First-principles data

optB88-vdW run on Zr3Ge2 (P4/mbm), Hf substituting for Zr (6-fold site), 16.7% Hf finished: average DOS within approximately ±0.4 eV of the Fermi level = 0.727 states/eV per atom
r2SCAN+D3(BJ) run on CdAl2SnO6 (R3), neutral Cd vacancy, 40-atom cell finished: net spin magnetisation per cell = 2 Bohr magnetons, maximum local spin moment = 0.371 Bohr magnetons
r2SCAN0 run on Ba2V3O9 (P2_1, no. 4), chromium atom occupying a vanadium lattice site (Cr(V)) (site 3 of 3), 1 in 6 finished: theoretical maximum bandgap in the neighbourhood of the Fermi energy = 3.670 eV, theoretical ε(lowest unoccupied) − ε(highest occupied) = 3.670 eV, net spin magnetisation per cell = 3 Bohr magnetons, maximum local spin moment = 2.859 Bohr magnetons
LAK run on Sc2In3GaN6 (P3m1, no. 156), mercury atom occupying an indium lattice site (Hg(In)) (site 1 of 3), 1 in 9 finished: net spin magnetisation per cell = 1 Bohr magnetons, maximum local spin moment = 0.126 Bohr magnetons
HSEsol run on Cu3TaS3Te (R3m, no. 160) finished: theoretical maximum bandgap in the neighbourhood of the Fermi energy = 2.397 eV, theoretical ε(lowest unoccupied) − ε(highest occupied) = 2.397 eV
r2SCAN+SOC run on orthorhombic ruthenium diboride, beryllium atom occupying a ruthenium lattice site (Be(Ru)), 1 in 8 finished: average DOS within approximately ±0.4 eV of the Fermi level = 0.230 states/eV per atom
optB86b-vdW run on CeH2P2O6, tantalum atom occupying a cerium lattice site (Ta(Ce)) in a sheet, 1 in 4 finished: net spin magnetisation per cell = 1 Bohr magnetons, maximum local spin moment = 0.345 Bohr magnetons
r2SCAN+rVV10 run on SnSb2Te4 (R-3m, no. 166), aluminum atom occupying an antimony lattice site (Al(Sb)), 1 in 8 finished: theoretical maximum bandgap in the neighbourhood of the Fermi energy = 0.544 eV, theoretical ε(lowest unoccupied) − ε(highest occupied) = 0.544 eV
HSE06 run on HfZr4TiN6 (P3m1), Mo substituting for Zr (site 1 of 4), 1 in 16 finished: substitutional energy = 3.17 eV
PBEsol run on NiAs-type titanium monoselenide, tungsten atom occupying a titanium lattice site (W(Ti)), 1 in 18 finished: substitutional energy = 2.93 eV
TM run on Ta3Ru4Al (R-3m, no. 166) finished: theoretical VBM–CBM gap = 0.00 eV
PBEsol run on Ga5NP3As (R3m, no. 160) finished: Hill-averaged shear modulus GH = 46.30 GPa, modulus of elasticity (Hill average) = 118.2 GPa, c11 = 150.0 GPa, c12 = 63.07 GPa, c13 = 45.44 GPa, c33 = 184.3 GPa
SCAN+rVV10 run on Rh2PtAl (I-4m2), neutral Al-on-Pt antisite, 32-atom cell, from the pure elements finished: ΔEf = -1.21 eV
optB86b-vdW run on AsP3 (Cm, no. 8), antimony atom occupying an arsenic lattice site (Sb(As)), 1 in 12 finished: theoretical ε(lowest unoccupied) − ε(highest occupied) = 0.000 eV
HSE06 run on Pd3PtGe2 (C2/c, no. 15), antimony atom occupying a germanium lattice site (Sb(Ge)), 1 in 8 finished: average DOS within approximately ±0.4 eV of the Fermi level = 0.218 states/eV per atom
HSE06 run on Ba2Rh5Ge4 (Fmmm, no. 69), neutral germanium-site vacancy (V(Ge)), 33-atom cell finished: average DOS within approximately ±0.4 eV of the Fermi level = 0.295 states/eV per atom
PBEsol run on Ir2CoAl4 (R-3m), neutral Ir-on-Al antisite (13-fold site), 28-atom cell, from the pure elements finished: ΔEf = 2.33 eV
r2SCAN+SOC run on ordered Mg1.5Zn0.5Au (P4/mmm, no. 123), (101) facet, 9.4 Å film finished: workfunction = 3.93 eV
r2SCAN run on Hf6GaP2 (P-62m, no. 189), (10-10) facet, 12.3 Å film finished: mean distance to the closest neighbouring atom = 2.691 Å, height difference between the highest and lowest nuclei in the film = 10.82 Å, shortest nearest-neighbor distance = 2.618 Å
SevenNet-l3i5 (machine-learned potential) run on BaAu3In3 (Pmmn) finished: E_form = -0.50 eV atom⁻¹
r2SCAN run on MgMn2F6 (R-3, no. 148) finished: magnetic moment = 1.11 μB/atom
LDA run on Rb2CaZn2SeS3 (Cm, no. 8) finished: conduction-band effective mass = 0.24 m_0
r2SCAN run on RhPdZnGa (F-43m, no. 216), (110) facet, 17.0 Å film finished: mean distance to the closest neighbouring atom = 2.569 Å, height difference between the highest and lowest nuclei in the film = 15.26 Å, shortest nearest-neighbor distance = 2.490 Å
r2SCAN run on Na2SiTeO6 (R3, no. 146), neutral tellurium-site vacancy (V(Te)), 40-atom cell (remark: doubtful: two programs disagree under PBEsol) finished: net spin magnetisation per cell = 6 Bohr magnetons